DFT results

With r2SCAN+rVV10, we obtain for cubic Ca(111) deposited on fluorite-type PrH2(111) an interfacial work of separation of 1.21 J m-2, a shortest distance across the interface of 2.33 Å and a contact potential of 0.253 eV.
Calculations on TiAl(101) in contact with Ta2C(01−12) with r2SCAN+rVV10 yield an interfacial work of separation of 3.50 J m-2, a work of adhesion (limited to the metal's work of cohesion) of 3.50 J m-2, a θc of 44.9 deg and an interfacial separation of 1.96 Å.
Calculations on cubic ScPtSb(110) deposited on cubic BP(110) with r2SCAN+rVV10 yield an interfacial work of separation of 1.89 J m-2, a shortest distance across the interface of 2.30 Å and a dipole-induced potential shift at the interface of -1.20 eV.
Calculations on P4/nmm TmOI(001) on I-4 Cu2ZnSnS4(100) with r2SCAN+rVV10 yield an interfacial work of separation of 0.192 J m-2.
With r2SCAN+rVV10, we obtain for L-Mg2NF(001) deposited on tetragonal LaOF(001) an interfacial work of separation of 1.20 J m-2, a shortest distance across the interface of 1.93 Å and a dipole-induced potential shift at the interface of -0.968 eV.
Calculations on orthorhombic GdAlO3(100) deposited on ferroelectric orthorhombic HfO2(110) with r2SCAN+rVV10 yield an interfacial work of separation of 2.48 J m-2, a shortest distance across the interface of 2.06 Å and a dipole-induced potential shift at the interface of 0.220 eV.
Calculations on rutile IrO2(100) deposited on hexagonal MoTe2(0001) with r2SCAN+rVV10 (remark: this method failed a lab check: work of separation) yield an interfacial work of separation of 0.605 J m-2.
Calculations on cubic GaAs(110) deposited on palmierite-type Ba3V2O8(01-12) with r2SCAN+rVV10 yield an interfacial work of separation of 0.868 J m-2, a shortest distance across the interface of 2.02 Å and a dipole-induced potential shift at the interface of 2.06 eV.
Calculations on hexagonal SrCuAs(0001) deposited on hexagonal WSe2(0001) with r2SCAN+rVV10 yield an interfacial work of separation of 0.596 J m-2, a shortest distance across the interface of 3.10 Å and a dipole-induced potential shift at the interface of -2.24 eV.
Calculations on monoclinic LaNbO4(010) deposited on TiO2(101) [I41/amd] with r2SCAN+rVV10 yield an interfacial work of separation of 1.17 J m-2, a shortest distance across the interface of 1.99 Å and a dipole-induced potential shift at the interface of -1.01 eV.
With r2SCAN+rVV10, we obtain for Pm-3m NbIr3(100) on P63mc MgTe(11-20) (remark: this method failed a lab check: work of separation) an interfacial work of separation of 2.55 J m-2.
With r2SCAN+rVV10, we obtain for rhombohedral Ca2PI(10-14) deposited on tetragonal CuInSe2(110) an interfacial work of separation of 0.771 J m-2, a shortest distance across the interface of 2.20 Å and a dipole-induced potential shift at the interface of -1.47 eV.